Calculated properties

MoMnAs(110) slab (F-43m, #216), 9.9 Å film by r2SCAN+rVV10 (remark: doubtful) → largest on-site spin moment 3.114 μ_B
CsMnCl3 (Pm-3m, #221), neutral O_{i}, 30-atom cell by DFT (PBEsol) → total spin magnetic moment of the cell 0.000 μ_B, largest on-site spin moment 4.312 μ_B
ordered Ag2Te0.5Se2.5(110) slab (I4/m, #87), 12.3 Å film by HSE06 hybrid DFT → vacuum work function 5.1 eV
NiAgAl2(110) slab (P4/mmm, #123), 8.2 Å film by DFT-LDA (remark: doubtful: it includes the strain energy of another functional's geometry) → surface formation energy 1.5 J m⁻²
ZrNiCuAl(11-20) slab (P-6m2, #187), 8.3 Å film by DFT (PBEsol) → vacuum work function 4.3 eV
PbZnTe2 (P3m1, #156), nanosheet, 1 layer by r2SCAN meta-GGA → hole eff. mass (directional harmonic avg.) 1.060 m_0
RhIn2(10-10) slab (P-62m, #189), 6.4 Å film by N12 (remark: doubtful) → density of states within about 0.2 eV of the Fermi energy 0.732 states/eV per atom
CrIr2(001) slab (Cmcm, #63), 10.6 Å film by HSE06 hybrid DFT → vacuum work function 5.2 eV
CuBiHfS4 (Imma, #74), Zr_{Hf}, 1 in 4 by DFT (PBEsol) → ΔE_sub 0.0 eV
Ru2Al3 (I4/mmm, #139), Co_{Al} (next to 6 Al and 8 Ru), 1 in 15 by r2SCAN+rVV10 (remark: doubtful: it includes the strain energy of another functional's geometry) → ΔE_sub 2.0 eV
Cs2MgI4 (I4/mmm), neutral Cs vacancy, 35-atom cell, from the pure elements by r2SCAN+rVV10 (remark: doubtful: it includes the strain energy of another functional's geometry) → E_form 4.9 eV
Hg2Zn3Se5 (Cm), Cd substituting for Zn (site 1 of 3), 1 in 9 by r2SCAN meta-GGA → cell length a 7.199 angstrom, b-axis length 4.157 angstrom, cell length c 17.34 angstrom, avg. dopant–NN distance (4 neighbors) 2.651 angstrom, atomic volume change ΔΩ/Ω_0 1.585 %
Mg2Y2Ag3Au (I4mm, #107) by r2SCAN meta-GGA → enthalpy of formation -0.4 eV/atom
Sr2Pd4CuGe3 (P-4m2, #115), neutral Ge_{Pd} (site 3 of 3), 30-atom cell by r2SCAN meta-GGA → density of states within about 0.4 eV of the Fermi energy 0.466 states/eV per atom
Ba2CuZn (P63/mmc), (10-10) surface, 11.6 Å film by r2SCAN meta-GGA → average distance from each atom to its closest neighbor 2.917 angstrom, distance between the top and bottom atomic planes of the slab 10.20 angstrom, smallest interatomic separation 2.502 angstrom
Hf3TiNbN5 (R3m, #160), neutral v_{Hf} (site 1 of 3), 40-atom cell by r2SCAN+D3(BJ) → density of states within about 0.4 eV of the Fermi energy 0.307 states/eV per atom
Pt3In(0001) slab (P63/mmc, #194), 11.5 Å film by PET-OMAD-S (machine-learned potential) → surface formation energy 1.3 J m⁻²
PdAl4Si(110) slab (I41/amd, #141), 10.5 Å film by DFT-LDA → vacuum work function 4.6 eV
In3Ga2Al3As8 (Cm, #8), Zn_{Ga} (site 1 of 2), 1 in 6 by DFT (PBEsol) → calculated widest DOS gap near the Fermi level E_F 0.316 eV, calculated highest occupied to lowest unoccupied eigenvalue gap 0.000 eV
Mg4PdAl(100) slab (I422, #97), 6.7 Å film by HSE06 hybrid DFT → vacuum work function 3.3 eV
La2Pd4Ga3Si (C222, #21), Hg_{Ga} (4-fold site), 1 in 9 by HSE06 hybrid DFT → ΔE_sub 1.0 eV
Ti3C (Immm, #71) by r2SCAN meta-GGA → density of states within about 0.4 eV of the Fermi energy 0.840 states/eV per atom
ZrSSe (Pnma) by r2SCAN meta-GGA → calculated electronic band gap 0.4 eV [experimental value: ZrSSe (P-3m1): band gap 1.46 eV (single crystal, n-type, approximate)]
Cu2WO4 (P-1, #2), Be_{Cu} (site 1 of 5), 1 in 8 by DD-r2SCANH (remark: doubtful: the result may have an error that comes from the set-up or the analysis) → largest on-site spin moment 0.405 μ_B
Ta4AlGe (I422), As substituting for Ge, 1 in 4 by PET-OMat-S (machine-learned potential) → ΔE_sub -0.2 eV
CdZn3S2Te2(11-20) slab (P3m1, #156), 6.2 Å film by HSE06 hybrid DFT → ionization potential (IP) 6.1 eV
Cs4HClBr2 (P2/m, #10), S_{Br} (site 2 of 2), 1 in 8 by HSE06 hybrid DFT → cell length a 8.603 angstrom, b-axis length 5.014 angstrom, cell length c 8.721 angstrom, avg. dopant–NN distance (6 neighbors) 3.643 angstrom, atomic volume change ΔΩ/Ω_0 -0.238 %
Ga3AlP2As2 (Fmm2, #42), neutral v_{As}, 32-atom cell, from the pure elements by SCAN (remark: doubtful: it includes the strain energy of another functional's geometry) → E_form 3.7 eV
SrFeN2 (P21/c), (010) surface, 15.3 Å film by DFT-LDA → density of states within about 0.2 eV of the Fermi energy 0.503 states/eV per atom
MoO2, (110) film, about 10 Å thick, with Se for the outermost O by optB88-vdW → calculated electronic band gap 0.0 eV
Mo2Ga2C (P63/mmc), Li substituting for Ga, 1 in 16 by PET-OMat-S (machine-learned potential) → ΔE_sub 0.9 eV
Fe3Al (I4/mmm), (100) surface, 6.0 Å film by r2SCAN meta-GGA → magnetization M 1.9 μ_B/atom